First-principles data

Calculations on SnIn4Mg [C2/c, no. 15] with r2SCAN yield a Sn 5p orbital occupancy per atom of 2.8 and an occupied Sn 5p band center relative to the Fermi level of -2.98 eV.

With r2SCAN, we obtain for Bi2YbO4Br [P4/mmm, no. 123] a Bi 6p orbital occupancy per atom of 1.4, a VBM-referenced center of mass of the occupied Bi 6p partial DOS of -3.57 eV, an O 2p orbital occupancy per atom of 5.0, a VBM-referenced center of mass of the occupied O 2p partial DOS of -2.58 eV, a Br 4p orbital occupancy per atom of 5.5 and a VBM-referenced center of mass of the occupied Br 4p partial DOS of -1.83 eV.

With r2SCAN+rVV10, we obtain for C18H18S4 [P21/c, no. 14] a C 2p orbital occupancy per atom of 3.1, a H 1s orbital occupancy per atom of 0.7, a VBM-referenced center of mass of the occupied H 1s partial DOS of -5.75 eV, a S 3p orbital occupancy per atom of 4.2 and a VBM-referenced center of mass of the occupied S 3p partial DOS of -2.41 eV.

With r2SCAN+rVV10, we obtain for Bi4ZrHf [I422, no. 97] a Bi 6p orbital occupancy per atom of 3.3 and an occupied Bi 6p band center relative to the Fermi level of -2.94 eV.

Calculations on TiZrSc3 [Amm2, no. 38] with r2SCAN yield a Sc 3d orbital occupancy per atom of 1.9, an occupied Sc 3d band center relative to the Fermi level of -1.01 eV, a Zr 4d orbital occupancy per atom of 3.2, an occupied Zr 4d band center relative to the Fermi level of -1.24 eV, a Ti 3d orbital occupancy per atom of 2.9 and an occupied Ti 3d band center relative to the Fermi level of -0.94 eV.

With r2SCAN, we obtain for FrH5I2O6F4 [P21/c, no. 14] a F 2p orbital occupancy per atom of 5.6 and a VBM-referenced center of mass of the occupied F 2p partial DOS of -3.02 eV.

Calculations on RbAgAuBr6 [P1] with r2SCAN+rVV10 yield a Rb 4p orbital occupancy per atom of 6.0, a VBM-referenced center of mass of the occupied Rb 4p partial DOS of -9.74 eV, an Ag 4d orbital occupancy per atom of 9.6, a VBM-referenced center of mass of the occupied Ag 4d partial DOS of -3.49 eV, an Au 5d orbital occupancy per atom of 9.2 and a VBM-referenced center of mass of the occupied Au 5d partial DOS of -4.23 eV.

Calculations on Bi4In6Ba [P-6m2, no. 187] with r2SCAN+rVV10 yield a Ba 5p orbital occupancy per atom of 6.0, an occupied Ba 5p band center relative to the Fermi level of -14.43 eV, an In 5s orbital occupancy per atom of 1.5, an occupied In 5s band center relative to the Fermi level of -4.51 eV, an In 5p orbital occupancy per atom of 1.6 and a Bi 6s orbital occupancy per atom of 1.7.

Calculations on SnCsSbF6 [P3, no. 143] with r2SCAN yield a Cs 5p orbital occupancy per atom of 6.0, a VBM-referenced center of mass of the occupied Cs 5p partial DOS of -6.54 eV, a Sn 5s orbital occupancy per atom of 1.7, a VBM-referenced center of mass of the occupied Sn 5s partial DOS of -2.74 eV, a Sn 5p orbital occupancy per atom of 0.9 and a VBM-referenced center of mass of the occupied Sn 5p partial DOS of -2.69 eV.

Calculations on Ga5Sr2Ge [Cmcm, no. 63] with r2SCAN yield a Ga 4s orbital occupancy per atom of 1.1, an occupied Ga 4s band center relative to the Fermi level of -6.68 eV, a Ga 4p orbital occupancy per atom of 2.3, an occupied Ga 4p band center relative to the Fermi level of -3.28 eV, a Ge 4s orbital occupancy per atom of 1.4 and an occupied Ge 4s band center relative to the Fermi level of -8.72 eV.

With r2SCAN+U, we obtain for BaNi2As2O8 [R-3, no. 148] a Ba 5p orbital occupancy per atom of 6.0, a VBM-referenced center of mass of the occupied Ba 5p partial DOS of -10.59 eV, a Ni 3d orbital occupancy per atom of 8.2, a VBM-referenced center of mass of the occupied Ni 3d partial DOS of -2.26 eV, an As 4s orbital occupancy per atom of 0.5 and a VBM-referenced center of mass of the occupied As 4s partial DOS of -8.73 eV.

Calculations on RuTmGe [Pnma, no. 62] with r2SCAN yield a Tm 5d orbital occupancy per atom of 2.1, an occupied Tm 5d band center relative to the Fermi level of -2.43 eV, a Ru 4d orbital occupancy per atom of 7.5, an occupied Ru 4d band center relative to the Fermi level of -2.07 eV, a Ge 4s orbital occupancy per atom of 1.3 and an occupied Ge 4s band center relative to the Fermi level of -9.17 eV.

Calculations on ReLi3H8 [I-42m, no. 121] with r2SCAN yield a Re 5d orbital occupancy per atom of 6.3, a VBM-referenced center of mass of the occupied Re 5d partial DOS of -3.10 eV, a H 1s orbital occupancy per atom of 1.2 and a VBM-referenced center of mass of the occupied H 1s partial DOS of -4.34 eV.

With r2SCAN, we obtain for Nb2TiB4 [Immm, no. 71] a Ti 3d orbital occupancy per atom of 2.8, an occupied Ti 3d band center relative to the Fermi level of -3.09 eV, a Nb 4d orbital occupancy per atom of 4.1, an occupied Nb 4d band center relative to the Fermi level of -3.20 eV, a B 2p orbital occupancy per atom of 2.5 and an occupied B 2p band center relative to the Fermi level of -4.83 eV.

With r2SCAN, we obtain for Rh7Ni2La3 [R-3m, no. 166] a Rh 4d orbital occupancy per atom of 8.3 and an occupied Rh 4d band center relative to the Fermi level of -2.41 eV.

With r2SCAN+rVV10, we obtain for GaAlBi2 [R3m] a Ga 4s orbital occupancy per atom of 1.2, an occupied Ga 4s band center relative to the Fermi level of -6.49 eV, a Ga 4p orbital occupancy per atom of 1.9, an Al 3p orbital occupancy per atom of 1.9, a Bi 6s orbital occupancy per atom of 1.6 and an occupied Bi 6s band center relative to the Fermi level of -11.28 eV.